Calculated properties

| Formula | Symmetry | Functional | Calculated lowest direct band-gap energy E_dir [eV] | Harmonic mean of the directional hole effective masses [mₑ] |
|---|---|---|---|---|
| ordered AlAs0.2Sb0.8 | R3m | HSE | 1.067 | 0.215 |